crystal  space group  system  theory  remark  result
Ge11Si  P3m1, #156  -  GGA-PBE  -  calculated ε(lowest unoccupied) − ε(highest occupied) 0.000 eV
WMoS3Se  P3m1, #156  Nb_{W} defect (site 1 of 2), 16.7% Nb  DFT-LDA  -  calculated ε(lowest unoccupied) − ε(highest occupied) 0.000 eV
WSeTe  Pm, #6  neutral Vac_{W} defect (next to 5 Se and 1 Te), 24-atom cell  optB88-vdW  -  calculated ε(lowest unoccupied) − ε(highest occupied) 0.058 eV
Hf4ZrTi3S16  P-3m1, #164  neutral Vac_{Hf} defect (site 2 of 2), 24-atom cell  HSE06 hybrid DFT  doubtful: the moment doesn't fit the electron count, so bands are partly filled on this k-mesh  calculated ε(lowest unoccupied) − ε(highest occupied) 0.000 eV; total spin moment ms of the cell 1 μB; largest on-site spin moment 0.123 μB
H2FeSO5  C2/c  -  PBE0  -  calculated ε(lowest unoccupied) − ε(highest occupied) 4.643 eV; largest on-site spin moment 3.696 μB
Bi3Te2Se  P3m1, #156  neutral Vac_{Se} defect (site 2 of 2), 36-atom cell  r2SCAN+rVV10  -  calculated ε(lowest unoccupied) − ε(highest occupied) 0.144 eV
half-Heusler ZrPdSn  -  neutral Vac_{Sn} defect, 24-atom cell  r2SCAN meta-GGA  -  calculated ε(lowest unoccupied) − ε(highest occupied) 0.000 eV; calculated max. energy gap near EF 0.201 eV
K5CuSb2  R-3m, #166  Ge_{Sb} defect, under +1.2% of biaxial strain in the (0001) plane (on the ordered crystal's own axes), 1 in 8  HSE06 hybrid DFT  -  calculated ε(lowest unoccupied) − ε(highest occupied) 0.605 eV; total spin moment ms of the cell 1 μB; largest on-site spin moment 0.220 μB
GaAl4As3Sb2  Cm  Si substituting for Sb (site 1 of 2), 1 in 6  PBEsol+D3(BJ)  -  calculated ε(lowest unoccupied) − ε(highest occupied) 0.000 eV
GeSb2Se4  R3m, #160  -  GGA-PBEsol  -  calculated ε(lowest unoccupied) − ε(highest occupied) 0.183 eV
In3As2Sb  I-4m2, #119  Ge_{Sb} defect, 1 in 5  revPBE  -  calculated ε(lowest unoccupied) − ε(highest occupied) 0.000 eV
InGaSeTe  P-6m2  neutral Ga-on-In antisite, 32-atom cell  PBE+D3(BJ)  -  calculated ε(lowest unoccupied) − ε(highest occupied) 0.000 eV
GaAlAs2  P2/m, #10  Si_{As} defect (next to 1 Al, 1 As and 2 Ga), 1 in 16  PBE+D3  -  calculated ε(lowest unoccupied) − ε(highest occupied) 0.000 eV
Pb2Sn4Se3Te3  P2/m, #10  -  LDA (VWN)  -  calculated ε(lowest unoccupied) − ε(highest occupied) 0.017 eV
Al3Sb2As  P3m1, #156  Ge_{Al} defect (next to 1 As and 3 Sb), 1 in 12  GGA-PBEsol  -  calculated ε(lowest unoccupied) − ε(highest occupied) 0.000 eV
Bi3As5  R3m, #160  Ge_{As} defect (next to 3 Bi), 20% Ge  revPBE  -  calculated ε(lowest unoccupied) − ε(highest occupied) 0.000 eV
Ge3Si5  R3m, #160  P_{Si} defect (site 3 of 5), 1 in 20  GFN1-xTB (tight binding)  -  calculated ε(lowest unoccupied) − ε(highest occupied) 0.000 eV
Mg2Zn3O5  Imm2, #44  N_{O} defect (site 3 of 3), 20% N  mBJ  -  calculated ε(lowest unoccupied) − ε(highest occupied) 0.000 eV
BaScGeH  P-6m2, #187  -  revPBE  -  calculated ε(lowest unoccupied) − ε(highest occupied) 0.000 eV
SnSSe  -  As_{Se} defect in a sheet, 14.3% As  HSE06 hybrid DFT  -  calculated ε(lowest unoccupied) − ε(highest occupied) 0.000 eV
In2GaAlSb4  Pm, #6  neutral Al_{Ga} defect, 32-atom cell  GGA-PBE  -  calculated ε(lowest unoccupied) − ε(highest occupied) 0.000 eV
rock-salt tin selenide  -  neutral Vac_{Se} defect, 32-atom cell  GGA-PBEsol  -  calculated ε(lowest unoccupied) − ε(highest occupied) 0.138 eV
21R-silicon carbide  R3m, #160  B_{C} defect (site 1 of 7), 14.3% B  AM05  -  calculated ε(lowest unoccupied) − ε(highest occupied) 0.000 eV
TiSnS3Se  P3m1, #156  neutral Vac_{S} defect (site 1 of 3), under +1.6% of biaxial strain in the (0001) plane, 24-atom cell  DFT-LDA  doubtful: the cells may differ in a second way, such as a distortion that only some of them made, so their differences needn't come from the stated change  calculated ε(lowest unoccupied) − ε(highest occupied) 0.193 eV
Sn3Ge2Si11  Cm  neutral Sn-on-Ge antisite (next to 1 Si and 3 Sn), 48-atom cell  MS2  -  calculated ε(lowest unoccupied) − ε(highest occupied) 0.000 eV
GaAlAsSb  R3m  -  GGA-PBE  -  calculated ε(lowest unoccupied) − ε(highest occupied) 0.000 eV
In2GaN3  P3m1  Cd substituting for In (site 1 of 4), 25% Cd  HSE06 hybrid DFT  -  calculated ε(lowest unoccupied) − ε(highest occupied) 0.000 eV
Cd3Hg3Se2Te4  P3m1, #156  Ga_{Cd} defect (next to 3 Se and 1 Te), 1 in 9  GGA-PBEsol  doubtful: the moment doesn't fit the electron count, so bands are partly filled on this k-mesh  calculated ε(lowest unoccupied) − ε(highest occupied) 0.000 eV
BiSbSeTe2  Pm, #6  -  PBEsol+D3  -  calculated ε(lowest unoccupied) − ε(highest occupied) 0.191 eV
Pb2SSe  P2/m, #10  neutral Vac_{S} defect (site 1 of 2), 24-atom cell  GGA-PBEsol  -  calculated ε(lowest unoccupied) − ε(highest occupied) 0.000 eV
Al2BAs3  P3m1, #156  -  GGA-PBEsol  -  calculated ε(lowest unoccupied) − ε(highest occupied) 0.178 eV
HfSnS4  Imma  neutral Hf-on-Sn antisite, 24-atom cell  GGA-PBE  -  calculated ε(lowest unoccupied) − ε(highest occupied) 0.126 eV